N_O near the a-HfO2/a-InGaZn4O7 interface, interface 2, depth 0.2 Å into a-InGaZn4O7, CN(Hf) = 2, CN(Zn) = 1
functional: HISS
remark: one site in one model; a metastable level in HSE06; the glass itself may hold the carrier; the same calculation in HSE06 missed its lab check
+2/+1 trap level above the valence band edge of amorphous InGaZn4O7: 2.62 eV

W on Zn's site with added H near the interface of amorphous Al2O3 on amorphous InGaZn4O7, 6.9 Å into the amorphous InGaZn4O7 from interface 1
functional: HSE06
remark: one site in one model; one charge is only metastable; the glass itself may hold the carrier; a lower state of another sort isn't counted; not checked against measurements
+4/+3 trap level above the valence band edge of amorphous InGaZn4O7: 2.68 eV